Calculated properties

Crystal; Symmetry; System; Theory; Result
B2NP; P3m1; -; HSEsol; calculated band gap Eg 1.10 eV
monoclinic Pb5Ge7; C2, No. 5; lattice parameters set to Sn5Ge7 values; r2SCAN; "mean nearest-neighbour distance 2.721 Å; Pb-site bond length averaged over the 4 nearest neighbours 3.116 Å"
HgCd3S4; Cm; on the lattice of HgZn3S4; PBE; CBM effective mass 0.15 m_e
Pb5C4Ge; R3m; -; rVV10; density of states within about 0.2 eV of the Fermi energy 0.281 states/eV per atom